crystal & symmetry & case & method & result \\
\hline
AlCa$_{3}$N & Pm$\bar{3}$m & at the lattice parameters of Ca$_{3}$GaN & DFT-HSE06 & N(E) within ~0.2 eV of E$_{F}$ 0.515 states/eV per atom \\
ordered Ti$_{0.5}$Hf$_{0.5}$ & P4/mmm & - & DFT-r2SCAN & N(E) within ~0.2 eV of E$_{F}$ 1.879 states/eV per atom; mean Fermi speed 3.134 10⁵ m/s \\
Co$_{5}$SbTe$_{2}$ & I4/mmm & - & rVV10 & N(E) within ~0.2 eV of E$_{F}$ 1.187 states/eV per atom; VRH shear modulus G 33.08 GPa; Young's modulus (Voigt–Reuss–Hill average) 82.64 GPa; elastic modulus C$_{11}$ 149.1 GPa; elastic modulus C$_{12}$ 22.35 GPa; elastic modulus C$_{13}$ 33.85 GPa \\
Ga$_{2}$Ni$_{3}$Y & Cmmm & - & r2SCAN-L & N(E) within ~0.2 eV of E$_{F}$ 0.754 states/eV per atom \\
In2Al3AsBi4 & R3m & on the lattice of In2Al3AsSb4 & DFT (LDA) & N(E) within ~0.2 eV of E$_{F}$ 0.085 states/eV per atom \\
PdLi$_{5}$ & P$\bar{6}$2m & - & DFT-r2SCAN & N(E) within ~0.2 eV of E$_{F}$ 0.317 states/eV per atom \\
AgCo$_{3}$Mo$_{2}$ & P$\bar{6}$m2 & - & DFT-PBEsol & N(E) within ~0.2 eV of E$_{F}$ 0.975 states/eV per atom; degree of spin polarisation around E$_{F}$ -4.82 %; VRH shear modulus G 67.76 GPa; Young's modulus (Voigt–Reuss–Hill average) 183.8 GPa; elastic modulus C$_{11}$ 311.0 GPa; elastic modulus C$_{12}$ 209.7 GPa \\
Sc3RuAg2 & P4/mmm & +1% uniaxial strain along [001] & DFT-HSE06 & N(E) within ~0.2 eV of E$_{F}$ 0.516 states/eV per atom; ΔE vs. the undeformed cell 0.489 meV atom⁻¹; longitudinal stress in uniaxial tension (+) or compression (−) 1.003 GPa \\
YCaSeS & R3m & - & DFT-HSE06 & N(E) within ~0.2 eV of E$_{F}$ 0.305 states/eV per atom; mean Fermi speed 6.926 10⁵ m/s; VRH shear modulus G 47.04 GPa; Young's modulus (Voigt–Reuss–Hill average) 115.8 GPa; elastic modulus C$_{11}$ 132.3 GPa; elastic modulus C$_{12}$ 34.40 GPa \\
Ti$_{3}$Hf$_{2}$N$_{4}$ & P$\bar{3}$m1 & - & r2SCAN+SOC & N(E) within ~0.2 eV of E$_{F}$ 0.419 states/eV per atom \\
V$_{3}$MgN & Pm$\bar{3}$m & - & PBEsol+SOC & N(E) within ~0.2 eV of E$_{F}$ 1.482 states/eV per atom \\
AlNiTa$_{4}$ & I422 & - & LDA (VWN) & N(E) within ~0.2 eV of E$_{F}$ 0.987 states/eV per atom \\